Calculated properties

1. MgSi2B2O8 [Pnma]: r2SCAN ε_s 6.9
2. Pb3MgS4 [I-43m]: r2SCAN ε_s 87.7
3. YTiRuO6 [P21/c]: r2SCAN, with HSE06's ε∞ ε_s 42.8
4. Na3SbSeS3 [R3c]: r2SCAN+rVV10 ε_s 10.1
5. strontium chlorate [P21]: r2SCAN ε_s 5.6
6. CaAl2O4 [P63mc]: r2SCAN ε_s 5.0
7. Ba7SrCaSi12O15(CN2)6N8 [P1]: PBE0 ε_s 8.4
8. BiAsO3 [P21/c]: r2SCAN+D4 ε_s 19.1
9. Na3Ag2AuS3 [Cmcm]: r2SCANh ε_s 6.9
10. HgAl2Ge2O6 [P-31m]: HSE06 ε_s 7.2
11. scandium orthoniobate [P21212]: r2SCAN ε_s 94.4
12. Sr2Ti3O8 [Cmm2]: r2SCAN ε_s 107.6